First-principles data

compound; system; theory; remark; ΔEB(Ga 1s, initial state) with respect to the pristine-film Ga average [eV]; initial-state gallium 1s core-electron binding energy minus that of the same atom without the defect [eV]
amorphous InGaZnO4 of low density (4.75 g/cm³); "Ga atom (bonded to 4 O; 3.76 Å from the defect) at an O vacancy holding two H (charge +2; as one H on metal and a hydroxyl; the missing O was bonded to 1 In and 3 Zn; nearest metals Zn at 1.9 Å, In at 1.9 Å, Zn at 2.0 Å, Zn at 3.1 Å and Zn at 3.2 Å)"; DFT (r2SCAN); "not checked against measurements; a learned potential made the glass; without the cell's charged background, about 0.2 eV higher per unit of positive charge; with the core hole its sign may differ"; 0.15; 0.20